## Sc-doped, O-deficient tetragonal Hf$_{0.5}$Zr$_{0.5}$O$_{2}$ (P42/nmc) with Sc on 6.25% of cation sites and compensating vacancies on 1.56% of O sites, in-plane cell vectors of the polar phase's (111) plane scaled by +2% biaxial strain, own orientation of lowest energy, one special quasi-random Hf$_{15}$Zr$_{15}$Sc$_{2}$O$_{63}$ cell
r2SCAN+rVV10 results
remark: the tetragonal cell is distorted, and is tetragonal only on average
Z*(Sc), mean: 3.90 e
Z*(Hf), mean: 5.22 e
Z*(Zr), mean: 5.31 e
Z*(O), mean: -2.63 e

## Sc-doped, O-deficient tetragonal HfO$_{2}$ (P42/nmc) with Sc on 18.8% of cation sites and compensating vacancies on 4.69% of O sites, cell and ions relaxed to zero stress, single Hf$_{26}$Sc$_{6}$O$_{61}$ SQS cell
r2SCAN+rVV10 results
remark: the tetragonal cell is distorted, and is tetragonal only on average; nearer to cubic than to tetragonal
Z*(Sc), mean: 3.88 e
Z*(Hf), mean: 5.15 e
Z*(O), mean: -2.58 e